DFT results

PET-MAD-S 1.6 (machine-learned potential) predicts that Zr2PdAs3 (#115) (remark: without LO-TO splitting) has a highest Γ-point phonon frequency of 228 cm⁻¹.
PBEsol predicts that Ag2CdPbS2Se2 (#42) (remark: without LO-TO splitting) has a highest Γ-point phonon frequency of 265 cm⁻¹.
GAM gives CdInPSe (R3m) (remark: without LO-TO splitting) a highest Γ-point phonon frequency of 272 cm⁻¹.
PBEsol predicts that L12 CrPt3 (ε_biax = +1.5% in the (001) plane, all other strains zero) (remark: without LO-TO splitting) has a highest Γ-point phonon frequency of 193 cm⁻¹.